Simulation summary

compound	functional	Al-Br bond length in the transition state (breaking bond) [Å]	magnitude of the imaginary vibrational wavenumber at the saddle point, slab kept rigid [cm^-1]	zero-point energy contribution to the forward activation barrier [eV]
formation of Al(N(CH₃)₂)2* and Br* from Al(N(CH₃)₂)2Br* on the Al₃Ta(110) slab terminated by Al atoms	rev-vdW-DF2	3.70	24	-0.03